crystal	space group	system	method	remark	result
Zr3Hg2N2	R-3m	(0001) facet	r2SCAN	-	adsorption energy of whole H2O in r2SCAN -0.25 eV
CoMn2O6	P-31m	-	r2SCAN+U+rVV10	-	bulk modulus 76 GPa
La3Mg3Ni2Cu	P-62m	(21-30) facet, no spin	r2SCAN	-	surface energy 0.93 J/m2
Cs4Ta2S11	Pca21	-	r2SCAN+rVV10	-	formation energy -1.14 eV/atom
Ba2MnO3	Pnma	-	r2SCAN	-	density 5.97 g/cm³; energy above competing phases 44 meV/atom; cohesive energy 5.15 eV/atom
LiBeSb	F-43m	(210) surface	r2SCAN+rVV10	-	surface energy 1.10 J/m2
HfGe7O16	P2	-	HSE06	-	formation energy -1.88 eV/atom
Ti3C	P-3m1	(0001) facet	r2SCAN	-	work function 4.78 eV
CaPd4Al	Cmmm	-	r2SCAN	-	bulk modulus 122 GPa
NiAl7	Fm-3m	(110) surface, no spin	r2SCAN	-	work function 4.08 eV
DyOBr	P4/nmm	-	r2SCAN	-	bulk modulus 31 GPa
FeAl	P21/m	(102) facet	r2SCAN	-	work function 4.51 eV
C14 Nb2Ni3Si	-	-	r2SCAN	-	density 8.35 g/cm³; energy above competing phases 9 meV/atom; cohesive energy 5.75 eV/atom; states at Fermi level 0.59 per eV per atom
Hg2CdZnS4	Cm	-	r2SCAN	-	calculated band gap 0.50 eV
HfI2Cl2	P2/c	-	r2SCAN+rVV10	-	formation energy -1.59 eV/atom
Li2Mn2O7	C2/c	-	r2SCAN+rVV10	the magnetic order is undecided	largest atomic moment 0.74 μB; magnetisation 0.17 T; lead of parallel spins over the best other order 3 meV per magnetic atom
ZnPtO3	R-3	-	the study of doping limits (r2SCAN, against HSE06's band edges)	-	n-type doping limit below the conduction-band bottom 1.37 eV; p-type doping limit above the valence-band top 0.56 eV
Mg3CdO4	I4/mmm	Cu dopant on a Mg site	r2SCAN, against HSE06's band edges	-	defect's acceptor level, above the valence-band top 1.96 eV; depth of Cu's deepest level 0.84 eV
RbLa4InTe4	P-3m1	-	r2SCAN+rVV10	-	density 5.71 g/cm³; energy above competing phases 15 meV/atom; cohesive energy 4.60 eV/atom; states at Fermi level 0.51 per eV per atom
Mg3In28CrN32	P3m1	-	r2SCAN	-	volume 15.2 Å³/atom
ZrRhIr2Au2	C2/m	-	LDA	-	net magnetic moment 0.00 μB/atom
La2Th3O	C2/m	(31-1) facet	r2SCAN	-	surface energy 0.97 J/m2
Ba2CaPd3O6	Fmmm	-	r2SCAN+rVV10	-	formation energy -1.93 eV/atom
Ni4C	Pmma	-	r2SCAN	the magnetic order is undecided	net magnetic moment 0.20 μB/atom